Simulation summary

## hydroxylated m-ZrO2(-111) surface (4.5 bridging OH/nm²), (dimethylamino)trimethylsilane adsorbed, A = 1.33 nm² per cell
r²SCAN+rVV10 results
remark: includes a rearrangement of the surface
nearest-neighbour distance from the molecule's N to surface Zr: 2.65 angstrom
maximum relative elongation of the molecule's Si–N bonds on adsorption: 4 %
q_Bader of the adsorbed molecule: 0.03 e